wurtzite Al0.67Sc0.33N with Mg on 12.5% of the cation sites and compensating vacancies on 4.17% of the N sites, stress-free, one quasi-random Al26Sc16Mg6N46 cell
functional: DFT-PBEsol
remark: the same calculation in r2SCAN+rVV10 missed its lab check
high-frequency relative permittivity ε_∞ perpendicular to c: 5.55
ε_zz^∞ (z ∥ c): 6.10

wurtzite-type ZnO containing Hf at 4.17% of cation sites and charge-balancing cation vacancies at 4.17% of cation sites, stress-free, one quasi-random Zn44Hf2O48 cell
functional: r²SCAN+rVV10
remark: this method missed its lab check
high-frequency relative permittivity ε_∞ perpendicular to c: 4.27
ε_zz^∞ (z ∥ c): 4.34

wurtzite AlN with Be on 12.5% of the cation sites and compensating vacancies on 4.17% of the N sites, stress-free, one quasi-random Al42Be6N46 cell
functional: r²SCAN+rVV10
remark: this method missed its lab check
high-frequency relative permittivity ε_∞ perpendicular to c: 4.19
ε_zz^∞ (z ∥ c): 4.38

In-substituted wurtzite AlN (8.33% of all cation sites) with substitution limited to every second c-plane cation layer, stress-free, Al44In4N48 cell
functional: DFT-HSE06
remark: the same calculation in r2SCAN+rVV10 missed its lab check
high-frequency relative permittivity ε_∞ perpendicular to c: 4.30
ε_zz^∞ (z ∥ c): 4.48

wurtzite AlN with Zn on 25% of the cation sites and Hf on 25% of the cation sites, stress-free, one quasi-random Al24Zn12Hf12N48 cell
functional: DFT-r2SCAN
remark: the same calculation in r2SCAN+rVV10 missed its lab check
high-frequency relative permittivity ε_∞ perpendicular to c: 5.43
ε_zz^∞ (z ∥ c): 5.67

wurtzite Al0.75Sc0.25N with P on 8.33% of the anion sites, stress-free, one quasi-random Al36Sc12P4N44 cell
functional: DFT-r2SCAN
remark: the same calculation in r2SCAN+rVV10 missed its lab check
high-frequency relative permittivity ε_∞ perpendicular to c: 5.27
ε_zz^∞ (z ∥ c): 5.68

wurtzite AlN alloyed with Ca and Ti at 16.7% and 16.7% of the cation sites, respectively, stress-free, one quasi-random Al32Ca8Ti8N48 cell
functional: DFT-HSE06
remark: the same calculation in r2SCAN+rVV10 missed its lab check
high-frequency relative permittivity ε_∞ perpendicular to c: 4.87
ε_zz^∞ (z ∥ c): 5.03

wurtzite AlN with B on 16.7% of the cation sites, (0001) film at -3% biaxial strain, one quasi-random Al40B8N48 cell
functional: DFT-r2SCAN
remark: the same calculation in r2SCAN+rVV10 missed its lab check
high-frequency relative permittivity ε_∞ perpendicular to c: 4.25
ε_zz^∞ (z ∥ c): 4.60

wurtzite-type AlN containing Zr at 6.25% of cation sites and charge-balancing cation vacancies at 2.08% of cation sites, stress-free, one quasi-random Al44Zr3N48 cell
functional: DFT-r2SCAN
remark: the same calculation in r2SCAN+rVV10 missed its lab check
high-frequency relative permittivity ε_∞ perpendicular to c: 4.43
ε_zz^∞ (z ∥ c): 4.65

wurtzite-type Al0.75Sc0.25N containing O at 6.25% of anion sites and charge-balancing cation vacancies at 2.08% of cation sites, (0001) film at +2% biaxial strain, one quasi-random Al35Sc12N45O3 cell
functional: DFT-r2SCAN
remark: the same calculation in r2SCAN+rVV10 missed its lab check
high-frequency relative permittivity ε_∞ perpendicular to c: 4.68
ε_zz^∞ (z ∥ c): 4.84

wurtzite-type AlN containing Hf at 18.8% of cation sites and charge-balancing cation vacancies at 6.25% of cation sites, stress-free, one quasi-random Al36Hf9N48 cell
functional: DFT-PBEsol
remark: the same calculation in r2SCAN+rVV10 missed its lab check
high-frequency relative permittivity ε_∞ perpendicular to c: 5.21
ε_zz^∞ (z ∥ c): 5.54

wurtzite AlN alloyed with Zn and Si at 8.33% and 8.33% of the cation sites, respectively, (0001) film at -1% biaxial strain, one quasi-random Al40Zn4Si4N48 cell
functional: DFT (LDA)
remark: the same calculation in r2SCAN+rVV10 missed its lab check
high-frequency relative permittivity ε_∞ perpendicular to c: 4.58
ε_zz^∞ (z ∥ c): 4.85

wurtzite Al0.75Sc0.25N with Hf on 6.25% of the cation sites and compensating vacancies on 2.08% of the cation sites, (0001) film at -1% biaxial strain, one quasi-random Al32Sc12Hf3N48 cell
functional: r²SCAN+rVV10
remark: this method missed its lab check
high-frequency relative permittivity ε_∞ perpendicular to c: 4.98
ε_zz^∞ (z ∥ c): 5.26

wurtzite Al0.67Sc0.33N containing 8.33 at.% gallium relative to total cations, (0001) film at -2% biaxial strain, one quasi-random Al28Sc16Ga4N48 cell
functional: DFT (LDA)
remark: the same calculation in r2SCAN+rVV10 missed its lab check
high-frequency relative permittivity ε_∞ perpendicular to c: 5.43
ε_zz^∞ (z ∥ c): 5.69

wurtzite AlN with B on 4.17% of the cation sites and Y on 4.17% of the cation sites, stress-free, one quasi-random Al44B2Y2N48 cell
functional: DFT-PBEsol
remark: the same calculation in r2SCAN+rVV10 missed its lab check
high-frequency relative permittivity ε_∞ perpendicular to c: 4.76
ε_zz^∞ (z ∥ c): 4.95

wurtzite GaN with Si on 18.8% of the cation sites and compensating vacancies on 6.25% of the cation sites, stress-free, one quasi-random Ga36Si9N48 cell
functional: r²SCAN+rVV10
remark: this method missed its lab check
high-frequency relative permittivity ε_∞ perpendicular to c: 5.05
ε_zz^∞ (z ∥ c): 5.19